Calculated properties

crystal	space group	functional	result
MgPt5Ag2	I4/mmm	r2SCAN	unscreened plasma frequency 4.44 eV; rms band velocity at the Fermi level 3.77 ×10⁵ m/s; ρ_0 × λ 12.6 ×10⁻¹⁶ Ω m²; smallest intraband plasma frequency 3.32 eV; Drude plasma energy (maximum over directions) 4.91 eV; product of bulk resistivity and mean free path (ρ_0λ) along the optimal axis 9.75 ×10⁻¹⁶ Ω m²
tetragonal RuMg3Er2	P4/mmm, tetragonal	r2SCAN	unscreened plasma frequency 4.85 eV; rms band velocity at the Fermi level 7.19 ×10⁵ m/s; ρ_0 × λ 16.0 ×10⁻¹⁶ Ω m²; smallest intraband plasma frequency 4.80 eV; Drude plasma energy (maximum over directions) 4.96 eV; product of bulk resistivity and mean free path (ρ_0λ) along the optimal axis 14.3 ×10⁻¹⁶ Ω m²
ErOsB2	Pnma	r2SCAN	unscreened plasma frequency 1.85 eV; rms band velocity at the Fermi level 2.15 ×10⁵ m/s; ρ_0 × λ 33.1 ×10⁻¹⁶ Ω m²; smallest intraband plasma frequency 1.70 eV; Drude plasma energy (maximum over directions) 1.96 eV; product of bulk resistivity and mean free path (ρ_0λ) along the optimal axis 31.2 ×10⁻¹⁶ Ω m²
Mg2VAu8	C2/m	r2SCAN	unscreened plasma frequency 3.72 eV; rms band velocity at the Fermi level 5.05 ×10⁵ m/s; ρ_0 × λ 19.4 ×10⁻¹⁶ Ω m²; smallest intraband plasma frequency 2.74 eV; Drude plasma energy (maximum over directions) 4.54 eV; product of bulk resistivity and mean free path (ρ_0λ) along the optimal axis 13.5 ×10⁻¹⁶ Ω m²
orthorhombic AlSc2Si	Amm2, orthorhombic	r2SCAN	unscreened plasma frequency 3.36 eV; rms band velocity at the Fermi level 3.81 ×10⁵ m/s; ρ_0 × λ 17.2 ×10⁻¹⁶ Ω m²; smallest intraband plasma frequency 1.84 eV; Drude plasma energy (maximum over directions) 4.62 eV; product of bulk resistivity and mean free path (ρ_0λ) along the optimal axis 9.13 ×10⁻¹⁶ Ω m²
monoclinic Bi2La6SbTe3	C2/m, monoclinic	r2SCAN+rVV10	unscreened plasma frequency 3.53 eV; rms band velocity at the Fermi level 6.09 ×10⁵ m/s; ρ_0 × λ 24.9 ×10⁻¹⁶ Ω m²; smallest intraband plasma frequency 3.39 eV; Drude plasma energy (maximum over directions) 3.77 eV; product of bulk resistivity and mean free path (ρ_0λ) along the optimal axis 22.2 ×10⁻¹⁶ Ω m²
Y3SnN	Pm-3m	r2SCAN	unscreened plasma frequency 4.17 eV; rms band velocity at the Fermi level 5.22 ×10⁵ m/s; ρ_0 × λ 14.9 ×10⁻¹⁶ Ω m²
hexagonal Bi2CrZr3Hf3	P-62m, hexagonal	r2SCAN	unscreened plasma frequency 2.44 eV; rms band velocity at the Fermi level 2.71 ×10⁵ m/s; ρ_0 × λ 24.0 ×10⁻¹⁶ Ω m²; smallest intraband plasma frequency 1.54 eV; Drude plasma energy (maximum over directions) 3.62 eV; product of bulk resistivity and mean free path (ρ_0λ) along the optimal axis 11.1 ×10⁻¹⁶ Ω m²
orthorhombic Au2Sc7S2	Imm2, orthorhombic	r2SCAN	unscreened plasma frequency 2.22 eV; rms band velocity at the Fermi level 2.59 ×10⁵ m/s; ρ_0 × λ 27.5 ×10⁻¹⁶ Ω m²; smallest intraband plasma frequency 1.11 eV; Drude plasma energy (maximum over directions) 3.44 eV; product of bulk resistivity and mean free path (ρ_0λ) along the optimal axis 12.0 ×10⁻¹⁶ Ω m²
tetragonal BiCu4Ba2Sb3	P-4m2, tetragonal	r2SCAN	unscreened plasma frequency 4.46 eV; rms band velocity at the Fermi level 7.74 ×10⁵ m/s; ρ_0 × λ 20.6 ×10⁻¹⁶ Ω m²; smallest intraband plasma frequency 2.22 eV; Drude plasma energy (maximum over directions) 5.23 eV; product of bulk resistivity and mean free path (ρ_0λ) along the optimal axis 15.4 ×10⁻¹⁶ Ω m²
monoclinic FeMn2C	P21/c, monoclinic	r2SCAN	unscreened plasma frequency 2.17 eV; rms band velocity at the Fermi level 2.00 ×10⁵ m/s; ρ_0 × λ 22.9 ×10⁻¹⁶ Ω m²; smallest intraband plasma frequency 1.88 eV; Drude plasma energy (maximum over directions) 2.47 eV; product of bulk resistivity and mean free path (ρ_0λ) along the optimal axis 17.9 ×10⁻¹⁶ Ω m²
orthorhombic MoV6Nb	Amm2, orthorhombic	r2SCAN	unscreened plasma frequency 4.09 eV; rms band velocity at the Fermi level 2.65 ×10⁵ m/s; ρ_0 × λ 8.54 ×10⁻¹⁶ Ω m²; smallest intraband plasma frequency 2.98 eV; Drude plasma energy (maximum over directions) 5.42 eV; product of bulk resistivity and mean free path (ρ_0λ) along the optimal axis 5.14 ×10⁻¹⁶ Ω m²
NbWZn4	F-43m	r2SCAN	unscreened plasma frequency 3.65 eV; rms band velocity at the Fermi level 4.34 ×10⁵ m/s; ρ_0 × λ 17.4 ×10⁻¹⁶ Ω m²
orthorhombic Sn6NiLu2	Cmmm, orthorhombic	r2SCAN	unscreened plasma frequency 4.69 eV; rms band velocity at the Fermi level 8.10 ×10⁵ m/s; ρ_0 × λ 18.9 ×10⁻¹⁶ Ω m²; smallest intraband plasma frequency 2.94 eV; Drude plasma energy (maximum over directions) 5.65 eV; product of bulk resistivity and mean free path (ρ_0λ) along the optimal axis 13.3 ×10⁻¹⁶ Ω m²
hexagonal In2Pt3Sr	P6/mmm, hexagonal	r2SCAN	unscreened plasma frequency 5.42 eV; rms band velocity at the Fermi level 9.26 ×10⁵ m/s; ρ_0 × λ 16.6 ×10⁻¹⁶ Ω m²; smallest intraband plasma frequency 3.22 eV; Drude plasma energy (maximum over directions) 8.20 eV; product of bulk resistivity and mean free path (ρ_0λ) along the optimal axis 7.99 ×10⁻¹⁶ Ω m²
orthorhombic Co2ThSiC	Cmcm, orthorhombic	r2SCAN	unscreened plasma frequency 2.06 eV; rms band velocity at the Fermi level 1.99 ×10⁵ m/s; ρ_0 × λ 25.6 ×10⁻¹⁶ Ω m²; smallest intraband plasma frequency 1.87 eV; Drude plasma energy (maximum over directions) 2.34 eV; product of bulk resistivity and mean free path (ρ_0λ) along the optimal axis 21.9 ×10⁻¹⁶ Ω m²
VRh2Ir	Amm2	r2SCAN	unscreened plasma frequency 4.86 eV; rms band velocity at the Fermi level 5.04 ×10⁵ m/s; ρ_0 × λ 10.9 ×10⁻¹⁶ Ω m²; smallest intraband plasma frequency 4.72 eV; Drude plasma energy (maximum over directions) 5.12 eV; product of bulk resistivity and mean free path (ρ_0λ) along the optimal axis 9.42 ×10⁻¹⁶ Ω m²
Mg3RhSn	Cmcm	r2SCAN	unscreened plasma frequency 4.42 eV; rms band velocity at the Fermi level 5.99 ×10⁵ m/s; ρ_0 × λ 16.5 ×10⁻¹⁶ Ω m²; smallest intraband plasma frequency 3.65 eV; Drude plasma energy (maximum over directions) 4.98 eV; product of bulk resistivity and mean free path (ρ_0λ) along the optimal axis 13.2 ×10⁻¹⁶ Ω m²
hexagonal NiCoLa	P-6m2, hexagonal	r2SCAN	unscreened plasma frequency 1.45 eV; rms band velocity at the Fermi level 3.62 ×10⁵ m/s; ρ_0 × λ 89.3 ×10⁻¹⁶ Ω m²; smallest intraband plasma frequency 1.17 eV; Drude plasma energy (maximum over directions) 1.58 eV; product of bulk resistivity and mean free path (ρ_0λ) along the optimal axis 78.1 ×10⁻¹⁶ Ω m²
tetragonal AgPt3Sr2Sb4	P-4m2, tetragonal	r2SCAN	unscreened plasma frequency 4.02 eV; rms band velocity at the Fermi level 6.89 ×10⁵ m/s; ρ_0 × λ 22.6 ×10⁻¹⁶ Ω m²; smallest intraband plasma frequency 3.22 eV; Drude plasma energy (maximum over directions) 4.37 eV; product of bulk resistivity and mean free path (ρ_0λ) along the optimal axis 19.1 ×10⁻¹⁶ Ω m²
monoclinic ordered FeSb0.5As1.5	Pm, monoclinic	r2SCAN	unscreened plasma frequency 2.16 eV; rms band velocity at the Fermi level 3.90 ×10⁵ m/s; ρ_0 × λ 45.3 ×10⁻¹⁶ Ω m²; smallest intraband plasma frequency 1.26 eV; Drude plasma energy (maximum over directions) 3.21 eV; product of bulk resistivity and mean free path (ρ_0λ) along the optimal axis 21.2 ×10⁻¹⁶ Ω m²
hexagonal Ni3CoSc2	P63/mmc, hexagonal	r2SCAN	unscreened plasma frequency 2.33 eV; rms band velocity at the Fermi level 2.21 ×10⁵ m/s; ρ_0 × λ 21.3 ×10⁻¹⁶ Ω m²; smallest intraband plasma frequency 2.00 eV; Drude plasma energy (maximum over directions) 2.48 eV; product of bulk resistivity and mean free path (ρ_0λ) along the optimal axis 19.4 ×10⁻¹⁶ Ω m²
orthorhombic SnCuBaSb	Cmcm, orthorhombic	r2SCAN+rVV10	unscreened plasma frequency 3.90 eV; rms band velocity at the Fermi level 6.81 ×10⁵ m/s; ρ_0 × λ 24.2 ×10⁻¹⁶ Ω m²; smallest intraband plasma frequency 1.85 eV; Drude plasma energy (maximum over directions) 4.68 eV; product of bulk resistivity and mean free path (ρ_0λ) along the optimal axis 16.5 ×10⁻¹⁶ Ω m²
tetragonal Ru4FeV5	P4/mmm, tetragonal	r2SCAN	unscreened plasma frequency 4.74 eV; rms band velocity at the Fermi level 3.27 ×10⁵ m/s; ρ_0 × λ 7.92 ×10⁻¹⁶ Ω m²; smallest intraband plasma frequency 4.09 eV; Drude plasma energy (maximum over directions) 5.04 eV; product of bulk resistivity and mean free path (ρ_0λ) along the optimal axis 6.99 ×10⁻¹⁶ Ω m²